Simulation summary

HfZr7C2N6 (Pm) by DFT (LDA) → density of states within about 0.4 eV of the Fermi energy 0.285 states/eV per atom
TiHf2NbC4 (P-1) by DFT-r2SCAN → density of states within about 0.4 eV of the Fermi energy 0.212 states/eV per atom
TaWMo2N4 (P3m1), substitutional boron impurity at the nitrogen site (next to 3 Mo and 3 W), 25% B doping by MS2 → density of states within about 0.4 eV of the Fermi energy 0.282 states/eV per atom
Sr4Pd8As4BiSbP2 (I4mm) by MS2 → density of states within about 0.4 eV of the Fermi energy 0.419 states/eV per atom
WMoSi4 (P4/mmm), substitutional vanadium impurity at the tungsten site, substitution level 1/4 by DFT-PBE → density of states within about 0.4 eV of the Fermi energy 0.192 states/eV per atom
WV3S4Te4 (P3m1) by DFT (LDA) → density of states within about 0.4 eV of the Fermi energy 0.571 states/eV per atom, spin polarization P close to the Fermi level -24.13 %, largest local spin magnetic moment μ_spin 0.870 μ_B
MnFe2Ni9 (P2/m) by DFT-PBE → density of states within about 0.4 eV of the Fermi energy 0.807 states/eV per atom, spin polarization P close to the Fermi level -38.86 %, largest local spin magnetic moment μ_spin 3.272 μ_B
tetragonal WSi2, substitutional chromium impurity at the tungsten site, substitution level 1/9 by DFT-PBEsol → density of states within about 0.4 eV of the Fermi energy 0.143 states/eV per atom